Q: What does DFT-r2SCAN give for LiTaO3 in R3c (LiNbO3-type structure, in compression along [0001], other stresses relaxed)?
A: The distance between the Ta-O neighbours that the load stretches most (at 10% compressive strain) is 2.020 Å and the distance between the Ta-O neighbours that the load stretches most (at 12% compressive strain) is 2.015 Å.